With DFT (LDA), we obtain for InSnSb (space group P63mc, no. 186) (remark: doubtful: it includes the strain energy of another functional's geometry) a formation energy of 0.0 eV/atom.

With DFT-r2SCAN, we obtain for RbFeF6 (space group R-3m) a formation energy of -2.3 eV/atom.

With rev-vdW-DF2, we obtain for ZrTiSnS6 (space group P3m1, no. 156) a formation energy of -1.2 eV/atom.

With DFT-PBEsol, we obtain for SrHOCl (space group P3m1, no. 156) a formation energy of -2.2 eV/atom.

Calculations on ScMn3S4 (space group R-3m, no. 166) with optPBE-vdW yield a formation energy of -1.0 eV/atom.

Calculations on Co3AgAl3 (space group I4mm) with PET-OMat-S (machine-learned potential) yield a formation energy of -0.1 eV/atom.

With SCAN, we obtain for ordered Sn0.5Si0.5C (space group R3m, no. 160) (remark: doubtful: it includes the strain energy of another functional's geometry) a formation energy of 0.6 eV/atom.

Calculations on Ti5Ir6Al (space group Immm, no. 71) with vdW-DF3-opt2 yield a formation energy of -0.9 eV/atom.

With DFT-PBEsol, we obtain for MgZn2Te3 (space group Cc, no. 9) a formation energy of -0.5 eV/atom.

With RPA@r²SCAN, we obtain for HfTi2C (space group Cmmm, no. 65) a formation energy of -0.5 eV/atom.

Calculations on Ga7N5P2 (space group I-4m2, no. 119) with PET-MAD-S 1.6 (machine-learned potential) yield a formation energy of -0.4 eV/atom.

With DFT-HSE06, we obtain for PbCr2O5 (space group P21/m) (remark: not the ground state; doubtful: it includes the strain energy of another functional's geometry) a formation energy of -1.6 eV/atom.

Calculations on InAl3N3Sb (space group Cm, no. 8) with PET-OMat-S (machine-learned potential) yield a formation energy of -0.6 eV/atom.

With PET-OMAD-S (machine-learned potential), we obtain for Sc4Bi3Se (space group Cmmm, no. 65) a formation energy of -1.0 eV/atom.

With DFT-PBEsol, we obtain for Cd2CoC10N4O8H14Cl4 (space group P-1, no. 2) (remark: doubtful) a formation energy of -0.6 eV/atom.

Calculations on TbPt4Au (space group F-43m, no. 216) with PET-OMat-S (machine-learned potential) yield a formation energy of -0.7 eV/atom.